InGaZnO4 in the amorphous state, In atom (bonded to 5 O; to 6 O without the defect; 2.19 Å from the defect) at an O vacancy (charge +2; the missing O was bonded to 3 In and 1 Ga; nearest metals Ga at 2.2 Å, In at 2.2 Å, In at 2.3 Å, In at 2.6 Å and Ga at 3.4 Å) by HSE06 on r2SCAN geometries (remark: such values missed their lab check, which had only other elements; a learned potential made the glass) => nuclear quadrupole interaction constant C_Q(¹¹⁵In) 205 MHz